First-principles data

| Formula | Symmetry | System | Functional | Remark | ΔE relative to P1 [meV/atom] |
|---|---|---|---|---|---|
| SiO2 | I41/amd | - | rigid-ion Morse (force field) | doubtful: it relaxed to a cell whose proportions differ from the given one's by over 8% | 65.36 |
| monoclinic GeSi$_7$ | Cm | relaxed from the Cm phase | Tersoff (force field) | - | 0.00 |
| rhombohedral KIO3 | R3m | started as R3m | PBE+D3 | - | 4.66 |